Computed values

[HSE06 hybrid DFT] PbNb₂GaSb₂ in P4̄m2: elastic constant C33 = 278.4 GPa, elastic constant C44 = 75.63 GPa, Poisson's ratio (Hill average) = 0.227, longitudinal speed of sound in a polycrystal = 4.968 km/s, transverse speed of sound in a polycrystal = 2.953 km/s, elastic Debye temperature = 355.1 K